DFT results

Calculations on I4/mcm CuAl2(110) on I4/mmm CaO2(001) with r2SCAN+rVV10 yield a shortest interfacial contact distance of 1.69 Å and an interface dipole (ID) of 0.64 eV.